Task: estimate the DD-PBE0 on HSE06 geometries result for N-site S paired with interstitial H in c-BN (charge +1, spin 1/2, about Cs symmetry, nucleus: B with 4 N at 1.53 to 1.59 Å, 2.21 Å from the atom with the most spin, mean of 2 alike) (remark: this charge is never the stable one).
Answer: isotropic ¹¹B hyperfine coupling constant 13.8 MHz, ¹¹B anisotropic hyperfine constant b (A∥ = a + 2b) 1.01 MHz, e²qQ/h for ¹¹B -0.45 MHz and Voronoi spin population of the atom 0.020 electrons

Task: estimate the r²SCAN result for vacancy-mediated migration of Y in Ru (P6₃/mmc) (substituting for Ru, as a complex with a vacant Ru site) (remark: not checked against measurements).
Answer: migration energy in the (001) plane 2.36 eV, Em (3D), upper bound 2.37 eV and Eb(solute–vacancy), with Eb > 0 for attraction 0.93 eV